{"compound": "gaseous B(tBu)Cl2", "system": "name: (tert-butyl)dichloroborane", "method": "binary-encounter-Bethe (BEB) theory on Hartree-Fock orbitals with an ωB97M-V threshold", "remark": "not checked against measurements", "total cross section for ionization by electron impact at 100 eV [Å²]": 17.4, "total cross section for ionization by electron impact at 200 eV [Å²]": 13.7, "total cross section for ionization by electron impact at 500 eV [Å²]": 7.99, "total cross section for ionization by electron impact at 1000 eV [Å²]": 4.82}
{"compound": "gaseous TaO2I", "system": "name: iododioxotantalum", "method": "binary-encounter-Bethe (BEB) theory on Hartree-Fock orbitals with an ωB97M-V threshold", "remark": "not checked against measurements; Hartree-Fock's electronic state may differ from DFT's", "total cross section for ionization by electron impact at 100 eV [Å²]": 11.0, "total cross section for ionization by electron impact at 200 eV [Å²]": 8.80, "total cross section for ionization by electron impact at 500 eV [Å²]": 5.23, "total cross section for ionization by electron impact at 1000 eV [Å²]": 3.19}
{"compound": "gaseous AsCl3", "system": "name: arsenic trichloride", "method": "binary-encounter-Bethe (BEB) theory on Hartree-Fock orbitals with an ωB97M-V threshold", "remark": "not checked against measurements", "total cross section for ionization by electron impact at 100 eV [Å²]": 11.8, "total cross section for ionization by electron impact at 200 eV [Å²]": 9.05, "total cross section for ionization by electron impact at 500 eV [Å²]": 5.16, "total cross section for ionization by electron impact at 1000 eV [Å²]": 3.08}
{"compound": "gaseous ScCl3(NHMe2)", "system": "name: trichloro(dimethylamine)scandium", "method": "binary-encounter-Bethe (BEB) theory on Hartree-Fock orbitals with an ωB97M-V threshold", "remark": "not checked against measurements; Hartree-Fock's electronic state may differ from DFT's", "total cross section for ionization by electron impact at 100 eV [Å²]": 19.1, "total cross section for ionization by electron impact at 200 eV [Å²]": 15.1, "total cross section for ionization by electron impact at 500 eV [Å²]": 8.80, "total cross section for ionization by electron impact at 1000 eV [Å²]": 5.32}